Simulation summary

1. chlorinated rutile TiO2(110), with 2.6 terminal Cl and 2.6 bridging Cl per nm², surface Ti atom (bonded to 5 O, and to O of the adsorbate; 2.5 Å below the adsorbate-free surface's top heavy atom) beside intact adsorbed EtOH, coverage 0.87 per nm²: HSE06 ΔSCF on r²SCAN+rVV10 geometries (remark: its lab check passed, but had no case like this; the substrate's Ti line converged slowly; less sure, as electrons probably drifted into a level that the hole pulls down; less sure for a transition metal in a compound) EB(Ti 2p3/2) − EB(substrate Ti 2p3/2) 0.11 eV
2. clean W(110), Ti atom (in Cl3Ti; bonded to 3 Cl, and to 4 W of the surface) of the adsorbed product of the step TiCl4 → TiCl3* + Cl*, coverage 0.88 per nm²: r²SCAN ΔSCF on r²SCAN+rVV10 geometries (remark: not checked against measurements; the product may have lower forms; less sure for a transition metal in a compound) work-function-corrected Ti 2p3/2 binding energy shift vs. Ti with 4 bonded Cl neighbours in TiCl4 vapour (Φ of the adsorbate-free surface added) -5.35 eV, titanium 2p3/2 chemical shift (initial-state part, relative to titanium bonded to 4 Cl in TiCl4 vapour, after adding the work function of the surface without adsorbates) -1.82 eV, final-state (FS) term of the Ti 2p3/2 CLS (ref. Ti bound to 4 Cl in TiCl4 gas, adsorbate-free surface WF added) -3.53 eV
3. bare C54-TiSi2(001), Ti atom (bonded to 4 I, and to 2 Si and 2 Ti of the surface) of intact adsorbed TiI4, coverage 0.64 per nm²: PBEsol ΔSCF on r²SCAN+rVV10 geometries (remark: its lab check passed, but had no case like this; the thin slab distorts; the surface is metastable, as it has a lower form; partly dissociated, with a bond stretched by over 18%; less sure for a transition metal in a compound) EB(Ti 2p3/2) − EB(substrate Ti 2p3/2) 0.91 eV
4. clean (100) surface of TiN, surface Ti atom (bonded to H and 5 N, and to Si of the adsorbate; 0.1 Å below the adsorbate-free surface's top heavy atom) beside the adsorbed product of the step SiH4 → SiH3* + H*, coverage 0.86 per nm²: RPBE ΔSCF on r²SCAN+rVV10 geometries (remark: its lab check passed, but had no case like this; the program warned about the relaxation's electronic state; the product may have lower forms) EB(Ti 2p3/2) − EB(substrate Ti 2p3/2) 0.12 eV
5. clean (110) surface of GaAs, Ti atom (bonded to 4 N, and to As of the surface) of intact adsorbed Ti(NMe2)4, coverage 0.74 per nm²: r²SCAN ΔSCF on r²SCAN+rVV10 geometries (remark: not checked against measurements; less sure, as electrons probably drifted into a level that the hole pulls down; less sure for a transition metal in a compound) core-level Ti 2p3/2 binding-energy shift (relative to Ti bonded to 4 N in gaseous Ti(NMe2)4) 0.55 eV, final-state (screening) part of the Ti 2p3/2 shift (relative to Ti bonded to 4 N in gaseous Ti(NMe2)4) -2.04 eV